First-principles data

1. amorphous SiO2 with 4.1 OH per nm², band of the antisymmetric Si-O stretch of O bonded to two Si (one mode per cell) at the reacting site after the step O-H* + Si(nPr)(OMe)3 → O-Si(nPr)(OMe)2* + MeOH, 1.5 nm² cell: rev-vdW-DF2 (remark: one small patch, and a learned potential made the glass; the product may have lower forms) average bond length for the stretching mode 1.624 Å
2. gas-phase diatomic FeH dissociating to Fe + H: ωB97M-V//ωB97X-D3(BJ) (remark: not checked against measurements) bond dissociation energy at 0 K 2.06 eV
3. Cl at the asymmetric Σ75 52.2° GB with planes (3 4̄ 0)/(2 1̄1 10) in face-centred cubic Cu, minimum-energy arrangement found, solute density 8.34 atoms nm⁻²: PBEsol + Landauer transport (remark: the same calculation in r2SCAN missed its lab check on pure metals' clean boundaries; the solute changed the boundary's structure) impurity-induced excess boundary resistance (resistance × area) 1.326 fΩ m², specific resistance 1.52 fΩ m², R̄ 64.0 %, Landauer conductance per unit area 0.4207 ×10¹⁵ S/m²
4. F–H bond scission in adsorbed HF to give adatoms on carbon-precovered Mo(110) (11.6 C atoms/nm²), 1.12 nm² surface supercell: rev-vdW-DF2 (remark: this method missed its lab check on clean surfaces' barriers; the surface itself rearranges; the layer rearranges into a lower form than its reference; an adsorbed state may be short-lived; the layer has a lower arrangement that the search missed; counts from the reactant's rearranged layer; the search may have missed a lower arrangement of the layer; may include a further rebuilding of the surface) transition-state energy relative to the adsorbed reactant 0.43 eV
5. the gas-phase dissociative ionization e⁻ + AlMe(AsH3) → AlMe + AsH3⁺ + 2 e⁻: CCSD(T)//ωB97X-D3(BJ) (remark: not checked against measurements) thermodynamic threshold (T = 0 K) 9.75 eV
6. non-crystalline InGaZnO₄, O atom (bonded to 3 In and 1 Zn at 2.08 to 2.16 Å), defect-free, melt-quenched sample 3: HSE06 on r²SCAN geometries (remark: such values missed their lab check; a learned potential made the glass) C_Q(¹⁷O) 1.26 MHz
7. adsorbed NO on the Si-terminated (112) surface of tetragonal MoSi₂, 1.24 nm² surface supercell: optB88-vdW//rev-vdW-DF2 (remark: not checked against measurements; the surface itself rearranges; at best metastable in rev-vdW-DF2; a forced packing, past saturation) average chemisorption or physisorption energy per adsorbate at 10.5 per nm², negative if bound -2.29 eV
8. reaction Ti(CH3CH(CH3)O)4* → Ti(CH3CH(CH3)O)3(CH3C(CH3)O)* + H* on Al-terminated Al3Ti(110) precovered with 5.9 CH3 per nm², 1.87 nm² surface supercell: harmonic transition-state theory on optB88-vdW//rev-vdW-DF2 (remark: the same calculation in rev-vdW-DF2 missed its lab check on clean surfaces' barriers; an adsorbed state may be short-lived; the barrier may be too low, as DFT didn't follow the whole path; may be too fast, as any rise to the separated fragments isn't counted) lg(k_fwd/s⁻¹) at 200 °C -11.2, lg(k_fwd/s⁻¹) at 300 °C -8.0, lg(k_fwd/s⁻¹) at 400 °C -5.7
9. WC (P6̄m2), isolated [101̄0] wire in vacuum, 0.46 nm in diameter,, wire stoichiometry W₄C₄, 8 atoms in the 1D unit cell: PBEsol on rescaled r²SCAN geometries (remark: this method missed its lab check on elements' work functions; partly reconstructed from the ideal cut; counted from a Fermi level inside its gap) work function 5.04 eV
10. amorphous hydrogenated silicon nitride (SiN:H) with 20 atomic percent hydrogen (simulation cell Si₄₄N₆₂H₂₆), reaction Si-N + H2S → Si-SH + H-N of one molecule with one Si-N bond, at one 1.79 Å bond picked for a low transition state, for a low product and as typical, with the attacked Si bonded to 1 H and 3 N, and the leaving N to 1 H and 2 Si at angles of 109° and 136° to the bond: PBE0-D3(BJ) on r²SCAN+rVV10 geometries (remark: barely checked against measurements; the glass is a bond-switching model; probably about 0.2 eV too low, to judge by coupled cluster on molecules; includes a lasting rearrangement of the glass) barrier height ΔE‡ relative to the infinitely separated molecule and glass 0.01 eV
11. 4H-SiC, hydrogen-oxygen pair (Hᵢ–Oᵢ), 4H polytype, charge 0, spin 1/2, about C1 symmetry, nucleus: Si with 4 C at 1.87 to 1.90 Å, 2.75 Å from the atom with the most spin: r²SCAN on HSE06 geometries (remark: this charge is never the stable one; the isotropic part lacks core polarization) isotropic hyperfine constant a(²⁹Si) 3.17 MHz, ²⁹Si anisotropic HFCC A_aniso (A∥ = A_iso + 2A_aniso) -2.29 MHz
12. wurtzite-structure AlN containing 25 at.% calcium and 25 at.% silicon relative to total cations, zero external stress, random alloy modelled by one Al₂₄Ca₁₂Si₁₂N₄₈ SQS: r²SCAN+rVV10 (remark: this method missed its lab check; functionals disagree widely) kt^2 3.3 %
13. RuAl (Pm3̄m), substrate-free layer, 2.32 nm thick, parallel to the (110) plane, 11 monolayers, 300 K, transport along [11̄0]: PBEsol on rescaled r²SCAN geometries (remark: not checked against measurements; functionals differ widely on its moments) width-normalized ballistic conductance 27.9 G₀/nm, area-normalized ballistic conductance 0.935 ×10¹⁵ S/m², conductance per unit cross section relative to bulk in the ballistic limit 0.683, electrical conductivity normalized to the bulk value for the same constant relaxation time 0.563
14. gas-phase reaction CH3CH2OH → C2H4 + H2O: CCSD(T)//PBE0-D3(BJ) (remark: the same calculation in ωB97M-V missed its lab check on main-group barriers) ΔH‡(298 K), single step 274.5 kJ mol⁻¹
15. Zr3Al (Pm-3m), averaged over orientations, single crystal with fully diffuse surfaces: PBEsol + a Boltzmann size-effect model (remark: not checked against measurements; its bulk resistivity comes from a calculation that missed its lab check) line resistivity at 295 K (5 nm CD, aspect ratio 1) 58.6 uOhm cm, line resistivity at 295 K (10 nm CD, aspect ratio 1) 44.2 uOhm cm, line resistivity at 295 K (20 nm CD, aspect ratio 1) 37.3 uOhm cm, line resistivity at 295 K (50 nm CD, aspect ratio 1) 33.4 uOhm cm
16. tetragonal P42/nmc ZrO₂ with Ti substituting 3.12% of the cations, zero external stress, random alloy modelled by one Zr₃₁TiO₆₄ SQS: HSE06 on r²SCAN+rVV10 geometries (remark: not checked against measurements) calculated band-gap energy (counting any defect levels) 5.2 eV
17. CH₃CHO* → CH₃CO* + H* on Ru(0001): harmonic transition-state theory on rev-vdW-DF2 (remark: this method missed its lab check on barriers) lg(k_fwd/s⁻¹) at 200 °C 13.0, lg(k_fwd/s⁻¹) at 300 °C 13.1, lg(k_fwd/s⁻¹) at 400 °C 13.1, log10(k_rev/s⁻¹) at 300 °C, per site at unit coverages 6.1, log10 of the fraction of gas-phase collisions with the surface that lead to reaction at 300 °C 0.0
18. gas-phase ion-pair formation e⁻ + Si(vinyl)Cl → Si(vinyl)⁺ + Cl⁻ + e⁻: CCSD(T)//ωB97X-D3(BJ) (remark: not checked against measurements) thermodynamic threshold (T = 0 K) 7.78 eV
19. O segregant at the Ti-terminated Mo(110)/TiN(111) coincidence interface, one solute atom per 0.98 nm², with TiN strained 0.2% and -2.7% to fit a 14:13 surface-cell match at 0.8° rotation: RPBE (remark: the same calculation in r2SCAN missed its lab check; an idealized interface, with no sites tried inside the TiN) Rice-Wang change in work of separation per solute atom, solute on the Mo fracture surface (negative if embrittling) -1.10 eV
20. pristine cobalt (0001) substrate, surface Co atom (bonded to H and 9 Co, and to B of the adsorbate; level with the adsorbate-free surface's top heavy atom; one of 2 alike) beside reacted B2H6 (split into B2H5 (on Co) and H (on Co)), adsorption density 1.19 nm⁻²: r²SCAN on r²SCAN+rVV10 geometries (remark: other products may be lower) Bader charge on Co in the ground state 0.06 e, Bader charge of Co with the core hole (hole charge included) -0.04 e, site-resolved Co spin moment in the electronic ground state 1.66 μ_B, Co atomic spin moment (core-hole state) 0.45 μ_B
21. GeSi₃ (P4̄m2), palladium in an interstitial position, ordered alloy, under the most favorable growth conditions for the defect, Δμ_Pd = -1.02 eV relative to the elemental phase: r²SCAN with HSE06 band edges (remark: a lower state may be missing; not checked against measurements) formation energy at the VBM for charge state 0 1.87 eV, defect formation enthalpy with the Fermi energy at midgap 1.87 eV
22. TiN(100) (clean surface), (1-ethyl-1,4-cyclohexadiene)(ethylbenzene)ruthenium adsorbed on a full inhibitor layer of 3-hexyne (bound by hexyne → C6H9* + ½ H2; 2.8 per nm²), 1.78 nm² surface unit cell: transition-state theory on optB88-vdW//r²SCAN+rVV10 (remark: not checked against measurements; with estimated vibrations) Arrhenius E_des for intact molecular desorption at 250 °C 0.95 eV, decadic logarithm of the molecular desorption rate constant in s⁻¹ at 150 °C 7.7, decadic logarithm of the molecular desorption rate constant in s⁻¹ at 250 °C 9.9, decadic logarithm of the molecular desorption rate constant in s⁻¹ at 350 °C 11.4
23. OH-terminated amorphous HfO₂ (6.7 OH nm⁻²), surface Hf atom (bonded to 6 O, and to F of the adsorbate; 3.1 Å below the adsorbate-free surface's top heavy atom) beside intact adsorbed MoF6, adsorption density 0.84 nm⁻²: r²SCAN ΔSCF on r²SCAN+rVV10 geometries (remark: its lab check passed, but had no case like this; one small patch, and a learned potential made the glass; partly dissociated, with a bond stretched by over 18%; a bond of the surface opens; less sure for a transition metal in a compound) binding energy offset of the hafnium 4f7/2 photoemission peak from the substrate's own peak 0.71 eV, initial-state part of BE(Hf 4f7/2) − BE(substrate Hf 4f7/2) 0.60 eV, ΔBE_final(Hf 4f7/2) vs. substrate peak 0.11 eV
24. Hf(N(CH3)2)3(NH2) adsorbed on Hf/N-terminated HfN(100): rev-vdW-DF2 (remark: this method missed its lab check) E_f (vs. Hf(s), CH₄(g), NH₃(g), H₂(g)) -0.21 eV